Computed values

We ran PBEsol + Boltzmann transport with a constant mean free path on BaRu₂Ge₂ (No. 70) (structure optimized with r2SCAN, axes chosen so that c > b > a) (remark: the same calculation in r2SCAN missed its lab check; the mean Hall coefficient's sign depends on the scattering that is assumed; so anisotropic that a polycrystal's value can lie far from the mean) and found that its low-field ordinary Hall constant at 295 K for a field applied along the a direction (positive if hole-like) is 31.7 ×10⁻¹⁰ m³/C, its 295 K ordinary Hall coeff. (low field, B along b, − for electrons, + for holes) is -8.76 ×10⁻¹⁰ m³/C, its 295 K low-field ordinary Hall coefficient (B along c, electrons negative, holes positive) is -6.08 ×10⁻¹⁰ m³/C and its direction-averaged initial slope dρ_H/dB of the ordinary Hall resistivity at 295 K (negative if electron-like) is 5.61 ×10⁻¹⁰ m³/C. We ran r2SCAN+SOC + Boltzmann transport with a constant mean free path on LiGe (No. 141) (structure optimized with r2SCAN) (remark: the same calculation in r2SCAN missed its lab check) and found that its low-field ordinary Hall constant at 295 K for a field applied along the a direction (positive if hole-like) is 5.61 ×10⁻¹⁰ m³/C, its 295 K low-field ordinary Hall coefficient (B along c, electrons negative, holes positive) is 0.874 ×10⁻¹⁰ m³/C and its direction-averaged initial slope dρ_H/dB of the ordinary Hall resistivity at 295 K (negative if electron-like) is 4.03 ×10⁻¹⁰ m³/C. When AuCu3-type YTl₃ (No. 221) (structure optimized with r2SCAN) is calculated with LAK + Boltzmann transport with a constant mean free path (remark: the same calculation in r2SCAN missed its lab check; the mean Hall coefficient's sign depends on the scattering that is assumed), the ordinary Hall coefficient R0 in the weak-field limit at 295 K (negative for electron-like carriers) is 0.654 ×10⁻¹⁰ m³/C. When B2 ZrRu (Pm-3m) (r2SCAN structure) is calculated with r2SCAN+SOC + Boltzmann transport with a constant relaxation time (remark: the same calculation in r2SCAN missed its lab check on Hall coefficients for a constant mean free path), the ordinary Hall coefficient R0 in the weak-field limit at 295 K (negative for electron-like carriers) is 3.39 ×10⁻¹⁰ m³/C. We ran r2SCAN + Boltzmann transport with a constant mean free path on metallic lithium (No. 229) (structure optimized with r2SCAN) (remark: this method missed its lab check) and found that its ordinary Hall coefficient R0 in the weak-field limit at 295 K (negative for electron-like carriers) is -1.31 ×10⁻¹⁰ m³/C. When Au₂HfAl (No. 225) (structure optimized with r2SCAN) is calculated with HSE06 + Boltzmann transport with a constant mean free path (remark: the same calculation in r2SCAN missed its lab check; the lattice has imaginary phonons at 295 K in one or more functionals), the ordinary Hall coefficient R0 in the weak-field limit at 295 K (negative for electron-like carriers) is -4.12 ×10⁻¹⁰ m³/C. When LaAuAl₃ (No. 107) (structure optimized with r2SCAN) is calculated with HSE06 + Boltzmann transport with a constant mean free path (remark: the same calculation in r2SCAN missed its lab check), the low-field ordinary Hall constant at 295 K for a field applied along the a direction (positive if hole-like) is 3.71 ×10⁻¹⁰ m³/C, the 295 K low-field ordinary Hall coefficient (B along c, electrons negative, holes positive) is 4.10 ×10⁻¹⁰ m³/C and the direction-averaged initial slope dρ_H/dB of the ordinary Hall resistivity at 295 K (negative if electron-like) is 3.84 ×10⁻¹⁰ m³/C. We ran PBEsol + Boltzmann transport with a constant mean free path on YRh₅ (No. 191) (structure optimized with r2SCAN) (remark: the same calculation in r2SCAN missed its lab check) and found that its low-field ordinary Hall constant at 295 K for a field applied along the a direction (positive if hole-like) is 0.874 ×10⁻¹⁰ m³/C, its 295 K low-field ordinary Hall coefficient (B along c, electrons negative, holes positive) is 0.425 ×10⁻¹⁰ m³/C and its direction-averaged initial slope dρ_H/dB of the ordinary Hall resistivity at 295 K (negative if electron-like) is 0.724 ×10⁻¹⁰ m³/C. When Nb2C (P-3m1) (r2SCAN structure) is calculated with HSE06 + Boltzmann transport with a constant mean free path (remark: the same calculation in r2SCAN missed its lab check; the lattice has imaginary phonons at 295 K in one or more functionals), the low-field ordinary Hall constant at 295 K for a field applied along the a direction (positive if hole-like) is -17.3 ×10⁻¹⁰ m³/C, the 295 K low-field ordinary Hall coefficient (B along c, electrons negative, holes positive) is -14.8 ×10⁻¹⁰ m³/C and the direction-averaged initial slope dρ_H/dB of the ordinary Hall resistivity at 295 K (negative if electron-like) is -16.4 ×10⁻¹⁰ m³/C. We ran HSE06 + Boltzmann transport with a constant relaxation time on C14 Laves phase YRe₂ (structure optimized with r2SCAN) (remark: the same calculation in r2SCAN missed its lab check on Hall coefficients for a constant mean free path; the mean Hall coefficient's sign depends on the scattering that is assumed) and found that its low-field ordinary Hall constant at 295 K for a field applied along the a direction (positive if hole-like) is -0.813 ×10⁻¹⁰ m³/C, its 295 K low-field ordinary Hall coefficient (B along c, electrons negative, holes positive) is 6.73 ×10⁻¹⁰ m³/C and its direction-averaged initial slope dρ_H/dB of the ordinary Hall resistivity at 295 K (negative if electron-like) is 1.70 ×10⁻¹⁰ m³/C. When Pd3Bi2S2 (C2/m) (r2SCAN structure, axes c < b < a) is calculated with LAK + Boltzmann transport with a constant relaxation time (remark: the same calculation in r2SCAN missed its lab check on Hall coefficients for a constant mean free path; so anisotropic that a polycrystal's value can lie far from the mean), the direction-averaged initial slope dρ_H/dB of the ordinary Hall resistivity at 295 K (negative if electron-like) is 4.04 ×10⁻¹⁰ m³/C. When L12 ZrIr3 (Pm-3m) (r2SCAN structure) is calculated with r2SCAN+SOC + Boltzmann transport with a constant relaxation time (remark: the same calculation in r2SCAN missed its lab check on Hall coefficients for a constant mean free path), the ordinary Hall coefficient R0 in the weak-field limit at 295 K (negative for electron-like carriers) is 2.32 ×10⁻¹⁰ m³/C.